Task: estimate the PET-OMat-S (machine-learned potential) result for TaVCrC2 (tantalum vanadium chromium carbide) (space group R3m, #160).
Answer: energy of formation -0.39 eV/atom

Task: estimate the PET-MAD-S 1.6+D3(BJ) (machine-learned potential) result for MgPdF6 (magnesium palladium fluoride) (space group R-3, #148).
Answer: energy of formation -2.36 eV/atom

Task: estimate the DFT-LDA result for the Sc-Zr-Ag compound Sc4ZrAg (space group P4/mmm, #123) (remark: doubtful: it includes the strain energy of another functional's geometry).
Answer: energy of formation -0.06 eV/atom

Q: What does DFT-LDA give for V2OH2F2 (space group C2/c) (remark: doubtful: it includes the strain energy of another functional's geometry)?
A: The energy of formation is -1.60 eV/atom.

Task: estimate the HSE06 hybrid DFT result for RbCaCl3 (rubidium calcium chloride) (space group P4/mbm, #127).
Answer: energy of formation -2.39 eV/atom

Experimentally, Li2SiF6 (P321) has a formation enthalpy of -2880 kJ/mol (298.15 K).
Q: What does PBEsol+D3 give for Li2SiF6 (space group P321) (remark: doubtful: it includes the strain energy of another functional's geometry)?
A: The energy of formation is -3.16 eV/atom.

Q: What does rev-vdW-DF2 give for HfMoSn2Se8 (space group C2/m)?
A: The energy of formation is -0.55 eV/atom.

Q: What does PET-OMat-S (machine-learned potential) give for NbCs2Cl4I2 (space group I4/mmm, #139)?
A: The energy of formation is -1.60 eV/atom.

Task: estimate the DFT-LDA result for In2AgSbTe2 (space group Cmc2_1, #36) (remark: doubtful: it includes the strain energy of another functional's geometry).
Answer: energy of formation -0.08 eV/atom

Task: estimate the r2SCAN meta-GGA result for the Fe-Co compound Fe3Co2 (space group I4/mmm, #139) (remark: doubtful: it includes the strain energy of another functional's geometry).
Answer: energy of formation -0.18 eV/atom

Task: estimate the r2SCAN meta-GGA result for ordered Hf0.5Zr1.5Au (space group P4mm, #99).
Answer: energy of formation -0.46 eV/atom

Q: What does optB88-vdW give for Ba8AgAs5 (barium silver arsenide) (space group I-4, #82) (remark: doubtful: it includes the strain energy of another functional's geometry)?
A: The energy of formation is -1.13 eV/atom.

Task: estimate the r2SCAN meta-GGA result for the Mo-Co-Al compound MoCo2Al (space group Fm-3m, #225).
Answer: energy of formation -0.24 eV/atom

In the lab, LaSi (Pnma) shows a formation enthalpy of -130 kJ/mol (298 K).
Q: What does HSE06 hybrid DFT give for LaSi (lanthanum silicide) (space group Cmcm, #63)?
A: The energy of formation is -0.84 eV/atom.

Q: What does PET-OMAD-S (machine-learned potential) give for Cu2ZrS3 (copper zirconium sulfide) (space group C2/m, #12)?
A: The energy of formation is -0.93 eV/atom.

Q: What does BEEF-vdW give for the Co-Ni-Cu-Ag compound Co5Ni4Cu2Ag (space group Cm, #8) (remark: doubtful: it includes the strain energy of another functional's geometry)?
A: The energy of formation is 0.17 eV/atom.

Task: estimate the DFT (PBEsol) result for WCrB (tungsten chromium boride) (space group Pnma, #62).
Answer: energy of formation -0.40 eV/atom

Q: What does r2SCAN meta-GGA give for Au4Sn3Sb (gold tin antimonide) (space group Pmm2, #25)?
A: The energy of formation is -0.05 eV/atom.

Task: estimate the DFT-LDA result for a two-dimensional crystal of ScTaS4 (scandium tantalum sulfide) (space group P2/m, #10) (1L nanosheet) (remark: doubtful: it includes the strain energy of another functional's geometry).
Answer: energy of formation -1.41 eV/atom

Q: What does DFT-LDA give for the Fe-Pd-Ni compound FePdNi3 (space group P-1, #2) (remark: doubtful: it includes the strain energy of another functional's geometry)?
A: The energy of formation is 0.02 eV/atom.

Q: What does PET-OMAD-S (machine-learned potential) give for Y2Pt2In3 (space group C2/m)?
A: The energy of formation is -0.82 eV/atom.

Task: estimate the HSE06+D3(BJ) result for a two-dimensional crystal of AgBrCl (space group Cm, #8) (1L nanosheet) (remark: doubtful: it includes the strain energy of another functional's geometry).
Answer: energy of formation -0.23 eV/atom

Q: What does WC give for AuAgIn (space group I4mm) (remark: doubtful: it includes the strain energy of another functional's geometry)?
A: The energy of formation is -0.07 eV/atom.

Q: What does PET-OMAD-S (machine-learned potential) give for Hf4SiGe3 (space group Pm-3m)?
A: The energy of formation is -0.66 eV/atom.

Task: estimate the DFT (PBEsol) result for HfZrC (hafnium zirconium carbide) (space group P3m1, #156).
Answer: energy of formation -0.66 eV/atom

Q: What does rVV10 give for MgBi2F12 (magnesium bismuth fluoride) (space group P-1, #2)?
A: The energy of formation is -2.26 eV/atom.

Q: What does MS1 give for PbGeSi14C4 (space group P1, #1) (remark: doubtful: it includes the strain energy of another functional's geometry)?
A: The energy of formation is 0.32 eV/atom.

Task: estimate the PET-MAD-S 1.6 (machine-learned potential) result for IrRh2S8 (iridium rhodium sulfide) (space group P-1, #2).
Answer: energy of formation -0.52 eV/atom

Task: estimate the WC result for ordered Cd0.6Zn0.4Se (space group Cm, #8).
Answer: energy of formation -0.57 eV/atom

Task: estimate the HSE06 hybrid DFT result for LiHg2GaTe4 (lithium mercury gallium telluride) (space group I-42m, #121).
Answer: energy of formation -0.51 eV/atom

Q: What does DFT (PBEsol) give for AgSbSe (space group Pnma)?
A: The energy of formation is -0.04 eV/atom.

Task: estimate the DFT (PBEsol) result for Al2GaPSb2 (space group Imm2, #44).
Answer: energy of formation -0.20 eV/atom